DFT results

compound  space group  case  theory  D(E) averaged from about 0.4 eV below to about 0.4 eV above EF [states/eV per atom]
TiWRu₃Co₃  P4̄m2  Hf-for-Ti substitution (Hf_Ti), 1 in 4  OFR2  1.103
Mg₈Pt₂Bi₃  Cmmm  neutral Mg-on-Pt antisite (Mg_Pt), 26-atom cell  DFT (LDA)  0.350